{"formula": "CuMnF6", "sg": "P42nm, No. 102", "xc": "PBE+U", "formation energy per atom [eV/atom]": -2.23}
{"formula": "Tm2MnSi3", "sg": "P63/mmc, No. 194", "xc": "DFT (PBE)", "formation energy per atom [eV/atom]": -0.59}
{"formula": "AuSn", "sg": "Pnma, No. 62", "xc": "PET-MAD-S 1.6 (machine-learned potential)", "formation energy per atom [eV/atom]": -0.06, "experiment": "AuSn (nickel arsenide structure, P63/mmc): formation enthalpy -31 kJ/mol"}
{"formula": "TaVC2", "sg": "R-3m, No. 166", "xc": "PET-MAD-S 1.6 (machine-learned potential)", "formation energy per atom [eV/atom]": -0.65}